Simulation summary

1. RhAl in I4₁/amd, tetragonal, at the lattice parameters of AlCu: SG4 basal-plane resistivity scaling figure of merit (ρ0λ) 8.973 10⁻¹⁶ Ω m²
2. Pt₂HfCa in P4/mmm, tetragonal, at the lattice parameters of CaHfNi₂: GGA-PBEsol basal-plane resistivity scaling figure of merit (ρ0λ) 10.44 10⁻¹⁶ Ω m², ρ0 × λ (∥ c) 9.458 10⁻¹⁶ Ω m²
3. CuCdY₂ in P4/mmm, tetragonal: r²SCAN basal-plane resistivity scaling figure of merit (ρ0λ) 16.22 10⁻¹⁶ Ω m², ρ0 × λ (∥ c) 13.04 10⁻¹⁶ Ω m²
4. La3ZnGa2 in P4/mmm: GGA-PBEsol basal-plane resistivity scaling figure of merit (ρ0λ) 15.98 10⁻¹⁶ Ω m², ρ0 × λ (∥ c) 16.13 10⁻¹⁶ Ω m², ν (Hill average) 0.305, longitudinal sound velocity vl (polycrystalline) 3.599 km/s, polycrystalline transverse sound velocity 1.907 km/s, θD from elastic constants 215.9 K
5. In in I4/mmm, +2% uniaxial strain along [001]: PBEsol+D3(BJ) basal-plane resistivity scaling figure of merit (ρ0λ) 7.326 10⁻¹⁶ Ω m², ρ0 × λ (∥ c) 6.570 10⁻¹⁶ Ω m²
6. Cu₂HfLa in P4/mmm, tetragonal: GGA-PBEsol basal-plane resistivity scaling figure of merit (ρ0λ) 8.085 10⁻¹⁶ Ω m², ρ0 × λ (∥ c) 11.41 10⁻¹⁶ Ω m²
7. NiBaSi₂ in R3m, rhombohedral: r²SCAN basal-plane resistivity scaling figure of merit (ρ0λ) 18.59 10⁻¹⁶ Ω m², ρ0 × λ (∥ c) 45.41 10⁻¹⁶ Ω m²
8. SnGePAs in R3m, rhombohedral, at the lattice parameters of ZnGePAs: r²SCAN basal-plane resistivity scaling figure of merit (ρ0λ) 9.191 10⁻¹⁶ Ω m², ρ0 × λ (∥ c) 9.479 10⁻¹⁶ Ω m²
9. TaRuCu2 in I4/mmm: r²SCAN basal-plane resistivity scaling figure of merit (ρ0λ) 10.48 10⁻¹⁶ Ω m², ρ0 × λ (∥ c) 25.65 10⁻¹⁶ Ω m²
10. Nb₂Ta₂CN in P3m1, trigonal: GGA-PBEsol basal-plane resistivity scaling figure of merit (ρ0λ) 12.31 10⁻¹⁶ Ω m², ρ0 × λ (∥ c) 10.25 10⁻¹⁶ Ω m², ν (Hill average) 0.291, longitudinal sound velocity vl (polycrystalline) 6.049 km/s, polycrystalline transverse sound velocity 3.285 km/s, θD from elastic constants 458.1 K
11. Pt₂TiMgSr in I4̄m2, tetragonal: GGA-PBEsol basal-plane resistivity scaling figure of merit (ρ0λ) 16.77 10⁻¹⁶ Ω m², ρ0 × λ (∥ c) 24.34 10⁻¹⁶ Ω m², ν (Hill average) 0.364, longitudinal sound velocity vl (polycrystalline) 3.889 km/s, polycrystalline transverse sound velocity 1.799 km/s, θD from elastic constants 219.8 K
12. CdTi2Mo in P4/mmm: GGA-PBEsol basal-plane resistivity scaling figure of merit (ρ0λ) 11.48 10⁻¹⁶ Ω m², ρ0 × λ (∥ c) 12.48 10⁻¹⁶ Ω m², ν (Hill average) 0.356, longitudinal sound velocity vl (polycrystalline) 4.958 km/s, polycrystalline transverse sound velocity 2.342 km/s, θD from elastic constants 306.6 K
13. SnMo₃ in P4/mmm, tetragonal: r²SCAN basal-plane resistivity scaling figure of merit (ρ0λ) 7.625 10⁻¹⁶ Ω m², ρ0 × λ (∥ c) 7.330 10⁻¹⁶ Ω m²
14. InAuPtCa in R3m, rhombohedral, at the lattice parameters of SrPtAuIn: r²SCAN basal-plane resistivity scaling figure of merit (ρ0λ) 10.15 10⁻¹⁶ Ω m², ρ0 × λ (∥ c) 28.85 10⁻¹⁶ Ω m²
15. CuPt₂Y in P4/mmm, tetragonal, at the lattice parameters of YPt₂Pd: GGA-PBEsol basal-plane resistivity scaling figure of merit (ρ0λ) 23.92 10⁻¹⁶ Ω m², ρ0 × λ (∥ c) 22.05 10⁻¹⁶ Ω m²
16. AgCuSr in P6̄m2, hexagonal: GGA-PBEsol basal-plane resistivity scaling figure of merit (ρ0λ) 13.24 10⁻¹⁶ Ω m², ρ0 × λ (∥ c) 22.09 10⁻¹⁶ Ω m², ν (Hill average) 0.315, longitudinal sound velocity vl (polycrystalline) 3.522 km/s, polycrystalline transverse sound velocity 1.832 km/s, θD from elastic constants 213.1 K